## fluorite CoSi2 Σ3 (112)[1-10] symmetric tilt grain boundary with Mn replacing Si, solute concentration per unit boundary area: 0.96 nm⁻²
r2SCAN results
minimum Mn-Si distance: 2.40 angstrom
minimum Mn-Co distance: 2.40 angstrom
Bader charge q_B of the Mn impurity: 0.66 e
expansion normal to the boundary relative to the clean boundary: 0.00 angstrom
magnetic moment of the Mn impurity: 3.24 μB